Calculated properties

| Formula | Space group | System | Theory | Result |
|---|---|---|---|---|
| Ba8Cu3Au3Zn2 | #42 | Fmm2-ordered, unlike-pair fraction 25% | r²SCAN | density 6.140 g/cm³; mean distance to the nearest neighbour 2.999 Å; lattice constant a 9.292 Å; lattice constant b 9.305 Å; lattice constant c 25.16 Å |
| Ge3SSe3Te2 | #156 | - | r2SCAN+rVV10 | density of states within about 0.2 eV of the Fermi level 0.425 states/eV per atom |